Calculated properties

formula	system	theory	remark	result
ordinary Si-O bond near the interface of HfSiO₄ with Si(001)	0.1 Å into the Si from interface 1, the upper (001) face of Si against HfSiO4, total charge 0, reaction: Si-O + H2 → Si-H + H-O	HISS	one path at one site in one model; not checked against measurements	ΔE‡ (forward) 2.17 eV; activation energy of the reverse reaction 1.17 eV; energy of the final state relative to the initial state 1.00 eV
trivalent carbon defect bonded to three silicon atoms near the interface of SiO₂ on the polar faces of 4H-SiC	0.8 Å into the 4H-SiC from interface 2, the C face, (000-1), of 4H-SiC against SiO2, total charge +1, reaction: among the atoms of C-H + H in a bond of the channel, a step that breaks C-H and Si-H and forms C-H and C-Si	r²SCAN	one path at one site in one model; a more direct path may be much lower; the same calculation in HSE06 missed its lab check	ΔE‡ (forward) 0.85 eV
threefold-coordinated Si atom with one dangling bond and three O neighbours, near the interface between SiO₂ and Si₀.₇₅Ge₀.₂₅(001) strained to the Si lattice	3.6 Å into the amorphous SiO2 from interface 2, total charge 0, reaction: Si-H + NH3 → Si-NH2 + H2	r2SCAN+rVV10	one path at one site in one model; the reactants have a lower arrangement; not checked against measurements	ΔE‡ (forward) 1.38 eV
threefold-coordinated Si atom with one dangling bond and three O neighbours, near the interface between SiO₂ and Si₀.₅Ge₀.₅(001) strained to the Si lattice	3.6 Å into the amorphous SiO2 from interface 2, total charge 0, reaction: Si-H + NH3 → Si-NH2 + H2	r²SCAN	one path at one site in one model; the reactants have a lower arrangement; not checked against measurements	ΔE‡ (forward) 1.39 eV
an As dangling bond (backed by two Ga and one Al) near the interface of Al2O3 on As-terminated GaAs(001)	1.0 Å into the GaAs from interface 2, the lower As-terminated (001) face of GaAs against Al2O3, total charge 0, reaction: As-H + H2O → As-OH + H2	HISS	one path at one site in one model; more than one step, with one saddle converged; not checked against measurements	ΔE‡ (forward) 2.87 eV; activation energy of the reverse reaction 3.05 eV